First-principles data

r2SCAN predicts that Ca5Fe6O14 (R-3) has a gain of the lowest order found, collinear or not, over the try's own of 15.0 meV per magnetic atom, a gain of a non-collinear order with the crystal held of 20.4 meV per magnetic atom, an angle between the nearest spins that lie on no one line of 120 °, a gain of a non-collinear order over the lowest collinear one of 15.0 meV per magnetic atom, a gain of a non-coplanar order over the lowest flat or collinear one of 0.0 meV per magnetic atom and a lead of the lowest order, collinear or not, over parallel spins of 190 meV per magnetic atom. r2SCAN gives TiCeGe2 (I41/amd) a volume of 21.0 Å³ per atom. r2SCAN predicts that Hf2CdSrO6 (Pmn21) has a shear modulus of 87 GPa and a Young's modulus of 225 GPa. r2SCAN gives AlGaMgO4 (P4122) a density of 4.44 g/cm³ and a cohesive energy of 5.60 eV/atom. r2SCAN predicts that the (010) surface of Th2HfO6 (Pbcn) has a surface energy of 1.39 J/m². r2SCAN gives quartz-type BPO4 (P3121) a formation energy of -2.45 eV per atom. r2SCAN gives the (10-10) surface of Fe6WV (P-6m2) a surface energy of 2.34 J/m². r2SCAN gives MoBa2N2 (C2/m) a volume of 23.9 Å³ per atom.